First-principles data

1. Y$_{2}$TiPd$_{9}$ [#123], neutral yttrium vacancy (V$_{Y}$), 24 atoms/cell: r2SCAN meta-GGA DOS within ~0.4 eV of E$_{F}$ 0.662 states/eV per atom
2. Ti$_{5}$NbC$_{2}$As$_{2}$ [#38]: DFT (PBEsol) volume per atom 13.5 Å³ per atom
3. aluminium antimonide (AlSb), tantalum incorporated on the aluminum sublattice (Ta$_{Al}$), site fraction 1/27: r2SCAN meta-GGA net spin magnetic moment per cell 2 μB, largest atomic spin magnetic moment 1.277 μB
4. Pt3In [C2/m], neutral Pt vacancy (site 1 of 3), 32-atom cell: DFT (PBEsol) DOS within ~0.4 eV of E$_{F}$ 0.569 states/eV per atom
5. Sc$_{4}$CSn$_{2}$ [#139]: PET-MAD-S 1.6 (machine-learned potential) volume per atom 21.3 Å³ per atom
6. HPbOI [C2/m], sheet, 3 layers: BEEF-vdW E$_{vac}$ − E$_{VBM}$ 5.95 eV
7. SrMn2F6 [C2/m], Zn substituting for Mn, 1 in 8: AM05 (remark: not the ground state) net spin magnetic moment per cell 35 μB, largest atomic spin magnetic moment 4.634 μB
8. Mg$_{4}$La$_{5}$Ag [#123], neutral antisite magnesium on the silver sublattice (Mg$_{Ag}$), relative to the pure elements, supercell of 40 atoms: r2SCAN meta-GGA formation energy 0.47 eV
9. Cr2Cu2SbS6 [C2/m]: HSE06 hybrid DFT largest atomic spin magnetic moment 2.976 μB
10. (110)-oriented Ag$_{3}$CuAl$_{2}$ surface [#99], 8.6 Å slab: HSEsol electron work function 4.41 eV
11. PdCu$_{3}$, (100) film, about 7 Å thick, with lithium in place of the outermost copper: SG4 electron work function 3.51 eV
12. (11-20)-oriented GdCd$_{2}$ surface [#191], 7.4 Å slab: DFT (PBEsol) total magnetic moment per atom 2.50 μB per atom
13. Cu2HgSiSe4 [Pmn21], Fe substituting for Cu, 1 in 8: CAM-B3LYP calculated highest occupied to lowest unoccupied eigenvalue gap 2.998 eV, net spin magnetic moment per cell 3 μB, largest atomic spin magnetic moment 2.778 μB
14. AgIrAu$_{10}$ [#2]: DFT-LDA (remark: doubtful: it includes the strain energy of another functional's geometry) ΔE$_{f}$ 0.10 eV per atom
15. Bi2O2S [Pnnm], (001) surface, 9.5 Å film: MS2 electron affinity (EA) 4.19 eV
16. La$_{7}$Bi$_{3}$N$_{2}$ [#139], iron incorporated on the bismuth sublattice (Fe$_{Bi}$) (9-fold site), site fraction 1/6: r2SCAN meta-GGA DOS within ~0.4 eV of E$_{F}$ 0.684 states/eV per atom
17. (100)-oriented LaPdZn$_{2}$Si surface [#44], 8.5 Å slab: HSE06 hybrid DFT DOS within ~0.2 eV of E$_{F}$ 0.357 states/eV per atom
18. La2PtGa [P21/m], (100) surface, 17.1 Å film: OFR2 electron work function 3.12 eV
19. BaMg$_{2}$Sb$_{2}$ [#15]: DFT (PBEsol) lattice parameter a 11.40 Å, unit cell dimension b 8.371 Å, c 8.077 Å
20. Sn$_{2}$ZrF$_{8}$ [#12], sheet, 1-layer: HISS electron affinity (EA) 1.41 eV
21. CdZnSSe [#115], copper incorporated on the zinc sublattice (Cu$_{Zn}$) (next to 4 S), site fraction 1/8: r2SCAN meta-GGA lattice parameter a 4.077 Å, c 11.48 Å, average distance from the dopant site to its 4 nearest neighbors 2.328 Å, per-atom volume change ΔV/V$_{0}$ -0.562 %
22. Ba$_{6}$Os$_{2}$N$_{6}$O [#148]: HSE06 hybrid DFT largest atomic spin magnetic moment 0.493 μB
23. γ-Cu$_{9}$Al$_{4}$, neutral aluminum vacancy (V$_{Al}$) (11-fold site), 52 atoms/cell: vdW-DF3-opt1 DOS within ~0.4 eV of E$_{F}$ 0.239 states/eV per atom
24. SnGe2SiS8 [P-4]: DFT (PBEsol) (remark: doubtful) directionally averaged hole effective mass (harmonic mean) 0.615 m_e